Calculated properties

* Bi4 Ge1 Se8 Sn1 (Cm, No. 8): HSE calculated smallest valence-to-conduction band gap at the same k-point 0.234 eV
* Ga3 Se2 Te1 (Cm, No. 8), two-dimensional (2D) nanosheet, 2-layer slab: PBE0@PBE calculated smallest valence-to-conduction band gap at the same k-point 2.576 eV
* ordered SnS1.5Se0.5 (C2/m, No. 12): HSE06@PBE calculated smallest valence-to-conduction band gap at the same k-point 1.810 eV
* SnSi3 (C2/m), (100) surface, 9.9 Å film, hydrogen-capped: HSE06@PBE calculated smallest valence-to-conduction band gap at the same k-point 1.586 eV